Simulation summary

* BaZn2P2 (I4/mmm): r2SCAN shifted to the HSE06 gap calculated offset of the absorption onset above the band gap 0.49 eV, direct absorption edge (α = 10 μm⁻¹) 2.64 eV, optical absorption coefficient for vertical transitions at a wavelength of 589 nm 3.2 per μm, ideal solar cell efficiency η (thickness L = 0.5 μm, direct absorption) 11.3 %
* NdSmBr3 (C2/m): r2SCAN+rVV10 shifted to the HSE06 gap (remark: 4f levels left out) calculated offset of the absorption onset above the band gap 0.13 eV, direct absorption edge (α = 10 μm⁻¹) 1.32 eV, optical absorption coefficient for vertical transitions at a wavelength of 589 nm 20 per μm, ideal solar cell efficiency η (thickness L = 0.5 μm, direct absorption) 27.8 %
* AgGaSnSe4 (I-4): r2SCAN+rVV10 shifted to the HSE06 gap calculated offset of the absorption onset above the band gap 0.03 eV, direct absorption edge (α = 10 μm⁻¹) 2.64 eV, optical absorption coefficient for vertical transitions at a wavelength of 589 nm 3.2 per μm, ideal solar cell efficiency η (thickness L = 0.5 μm, direct absorption) 24.6 %
* chalcopyrite CdSiAs2 (I-42d): r2SCAN shifted to the HSE06 gap calculated offset of the absorption onset above the band gap 0.26 eV, direct absorption edge (α = 10 μm⁻¹) 2.48 eV, optical absorption coefficient for vertical transitions at a wavelength of 589 nm 3.7 per μm, ideal solar cell efficiency η (thickness L = 0.5 μm, direct absorption) 25.8 %
* hexagonal PuH3 (P63/mmc): r2SCAN shifted to the HSE06 gap calculated offset of the absorption onset above the band gap 0.00 eV, direct absorption edge (α = 10 μm⁻¹) 1.18 eV, optical absorption coefficient for vertical transitions at a wavelength of 589 nm 15 per μm, ideal solar cell efficiency η (thickness L = 0.5 μm, direct absorption) 32.3 %
* Na2SrIrO4 (I-4m2): r2SCAN shifted to the HSE06 gap calculated offset of the absorption onset above the band gap 0.08 eV, direct absorption edge (α = 10 μm⁻¹) 2.93 eV, optical absorption coefficient for vertical transitions at a wavelength of 589 nm 0.00 per μm, ideal solar cell efficiency η (thickness L = 0.5 μm, direct absorption) 9.9 %
* MgTa2S4 (Imm2): r2SCAN shifted to the HSE06 gap calculated offset of the absorption onset above the band gap 1.29 eV, direct absorption edge (α = 10 μm⁻¹) 1.95 eV, optical absorption coefficient for vertical transitions at a wavelength of 589 nm 32 per μm, ideal solar cell efficiency η (thickness L = 0.5 μm, direct absorption) 4.6 %
* HgGeTeO6 (P312): r2SCAN shifted to the HSE06 gap calculated offset of the absorption onset above the band gap 1.10 eV, direct absorption edge (α = 10 μm⁻¹) 4.33 eV, optical absorption coefficient for vertical transitions at a wavelength of 589 nm 0.00 per μm, ideal solar cell efficiency η (thickness L = 0.5 μm, direct absorption) 1.2 %
* Au2O3 (Fdd2): r2SCAN shifted to the HSE06 gap calculated offset of the absorption onset above the band gap 0.31 eV, direct absorption edge (α = 10 μm⁻¹) 3.28 eV, optical absorption coefficient for vertical transitions at a wavelength of 589 nm 0.00 per μm, ideal solar cell efficiency η (thickness L = 0.5 μm, direct absorption) 5.6 %
* In4AtBr3 (Cmmm): r2SCAN+rVV10 shifted to the HSE06 gap calculated offset of the absorption onset above the band gap 0.19 eV, direct absorption edge (α = 10 μm⁻¹) 2.41 eV, optical absorption coefficient for vertical transitions at a wavelength of 589 nm 6.2 per μm, ideal solar cell efficiency η (thickness L = 0.5 μm, direct absorption) 28.1 %
* Ba2MnNbO6 (C2/c): r2SCAN+U shifted to the HSE06 gap calculated offset of the absorption onset above the band gap 0.14 eV, direct absorption edge (α = 10 μm⁻¹) 3.14 eV, optical absorption coefficient for vertical transitions at a wavelength of 589 nm 0.00 per μm, ideal solar cell efficiency η (thickness L = 0.5 μm, direct absorption) 7.1 %
* Rb3Ac3PuS8 (R-3m): r2SCAN+rVV10 shifted to the HSE06 gap calculated offset of the absorption onset above the band gap 0.17 eV, direct absorption edge (α = 10 μm⁻¹) 4.09 eV, optical absorption coefficient for vertical transitions at a wavelength of 589 nm 0.073 per μm, ideal solar cell efficiency η (thickness L = 0.5 μm, direct absorption) 15.5 %